the reactant complex of the gas-phase abstraction Cu(iPr-amd) + CH3 → Cu(CH3CH(CH3)NC(CH3)NC(CH3)CH3) + CH4, doublet; iPr-amd: N,N'-diisopropylacetamidinate | r²SCAN-D4//ωB97X-D3(BJ) (remark: not checked against measurements) | enthalpy at 298 K with respect to the infinitely separated reactants -153.9 kJ mol⁻¹
amorphous Al2O3 with 7.2 OH/nm², reaction O-H* + SiMe3Cl → O-SiMe3* + HCl (SiMe3Cl = chlorotrimethylsilane), 10 Pa gas pressure, 1.11 nm² cell | transition-state theory on r²SCAN+rVV10 (remark: this method missed its lab check on sticking probabilities; a lower path may exist; one patch of a glass that a learned potential made; other bonds change too; the slab has a lower form) | Arrhenius activation energy of the reaction from the adsorbed state at 250 °C 0.42 eV | log10 of the first-order pre-exponential factor for reaction of the adsorbed species in s⁻¹ at 250 °C 10.9 | log10 of the rate constant from the adsorbed state in s⁻¹ at 250 °C 6.9 | log10 of the reverse rate constant in s⁻¹ at 250 °C 6.5 | base-10 logarithm of the reactive sticking coefficient, 250 °C -3.9